According to r²SCAN, a (0001)-oriented surface of hexagonal Ni3Sn (film 6.3 angstroms in thickness) (remark: doubtful) has a DOS near E_F (about ±0.2 eV) of 0.991 states/eV per atom.